How well do first-principles methods describe B1 InN?

### Bulk modulus
| source | value | notes |
|---|---|---|
| lab | 163 GPa | rock-salt, high-pressure phase, zero-pressure value, energy-dispersive XRD |
| lab | 170 GPa | rocksalt |
| DFT-PBE | 159.3 GPa | calculated |
| PBE+D3(BJ) | 170.8 GPa | calculated |
| DFT-r2SCAN | 186 GPa | calculated |
| CHGNet 0.3.0 (machine-learned potential) | 99.06 GPa | calculated |
| DFT (LDA) | 189.3 GPa | calculated |
| DFT-PBEsol | 179.2 GPa | calculated |
| HSEsol | 205.9 GPa | calculated |
| GFN1-xTB (tight binding) | 124.1 GPa | calculated |
| PBE+D4 | 168.4 GPa | calculated |
| MS2 | 167.1 GPa | calculated |
| optB86b-vdW | 168.8 GPa | calculated |
| DFT-HSE06 | 192.8 GPa | calculated |
| optB88-vdW | 156.6 GPa | calculated |
| BEEF-vdW | 149.7 GPa | calculated |